First-principles data

compound; symmetry; case; theory; remark; result
TaSi2; P6_222; Fe replacing Ta (Fe_{Ta}); r2SCAN; not checked against measurements; solution energy of Fe relative to bulk Fe and bulk Ta 2.20 eV
pristine (0001) facet of α-Al2O3; -; etch step CF3I(g) → CF3 (on 1 O) + I (on 1 Al), with the surface's O-Al and O-Al formed (CF3I breaking its C-I bond), 1.37 nm² cell; RPBE//r2SCAN+rVV10; not checked against measurements; "energy change on adsorption of the intact reactant (negative if bound) -0.03 eV; ΔE (separated reactants → product) -0.44 eV"